Computed values

compound & symmetry & experimental value & theory & result \\
\hline
KYPd6Se8 & Pm-3 & - & DFT-r2SCAN & volumetric mass density 6.71 g/cc; formation energy ΔE_cp relative to the most competing phases 67 meV/atom; cohesive energy per atom 3.85 eV per atom \\
Cd3TeSeS & P63mc & - & r2SCAN+rVV10 & volumetric mass density 5.46 g/cc; formation energy ΔE_cp relative to the most competing phases 34 meV/atom; cohesive energy per atom 2.67 eV per atom \\
Ni2GeO4 & Imma & - & r2SCAN+U & volumetric mass density 5.94 g/cc; formation energy ΔE_cp relative to the most competing phases 18 meV/atom \\
Y7GeVW7O32 & P1 & - & r2SCAN+U & volumetric mass density 7.13 g/cc; formation energy ΔE_cp relative to the most competing phases 108 meV/atom \\
Hf17Ge18 & P21 & - & DFT-r2SCAN & volumetric mass density 11.11 g/cc; formation energy ΔE_cp relative to the most competing phases 38 meV/atom; cohesive energy per atom 5.72 eV per atom; density of states at the Fermi level 0.30 per eV per atom \\
InGaS2 & C2/c & - & r2SCAN+rVV10 & volumetric mass density 4.20 g/cc; formation energy ΔE_cp relative to the most competing phases 83 meV/atom; cohesive energy per atom 3.62 eV per atom \\
pseudobrookite Fe2TiO5 & - & density 4.36 g/cm³ (pseudobrookite, from X-ray cell) & r2SCAN+U & volumetric mass density 4.34 g/cc; formation energy ΔE_cp relative to the most competing phases 28 meV/atom \\
KCa2Ta3O10 & P21 & - & DFT-r2SCAN & volumetric mass density 6.61 g/cc; formation energy ΔE_cp relative to the most competing phases 20 meV/atom; cohesive energy per atom 6.76 eV per atom \\
RbInTeSe & Ima2 & - & r2SCAN+rVV10 & volumetric mass density 5.10 g/cc; formation energy ΔE_cp relative to the most competing phases 17 meV/atom; cohesive energy per atom 3.16 eV per atom \\
Cs6RbSiAs7S15 & P1 & - & r2SCAN+rVV10 & volumetric mass density 3.44 g/cc; formation energy ΔE_cp relative to the most competing phases 56 meV/atom; cohesive energy per atom 3.38 eV per atom \\
Pb12Ti10NbTcO36 & Fmm2 & - & DFT-r2SCAN & volumetric mass density 7.70 g/cc; formation energy ΔE_cp relative to the most competing phases 29 meV/atom; cohesive energy per atom 5.68 eV per atom \\
CaAlTaO5 & P21/c & - & DFT-r2SCAN & volumetric mass density 5.41 g/cc; formation energy ΔE_cp relative to the most competing phases 6 meV/atom; cohesive energy per atom 6.78 eV per atom \\
tetragonal Mo5Si3 & I4/mcm & density 8.24 g/cm³ (tetragonal) & DFT-r2SCAN & volumetric mass density 8.23 g/cc; formation energy ΔE_cp relative to the most competing phases -28 meV/atom; cohesive energy per atom 5.66 eV per atom; density of states at the Fermi level 0.50 per eV per atom \\
CoAu2Ge2 & P-3m1 & - & DFT-r2SCAN & volumetric mass density 12.63 g/cc; formation energy ΔE_cp relative to the most competing phases 223 meV/atom; cohesive energy per atom 3.66 eV per atom; density of states at the Fermi level 0.47 per eV per atom \\
CaBiZnO2(AsO4) & Pnma & - & DFT-r2SCAN & volumetric mass density 5.70 g/cc; formation energy ΔE_cp relative to the most competing phases 26 meV/atom; cohesive energy per atom 4.49 eV per atom \\
CaLaAl2Si2 & P-6m2 & - & DFT-r2SCAN & volumetric mass density 3.52 g/cc; formation energy ΔE_cp relative to the most competing phases 24 meV/atom; cohesive energy per atom 4.33 eV per atom; density of states at the Fermi level 0.40 per eV per atom \\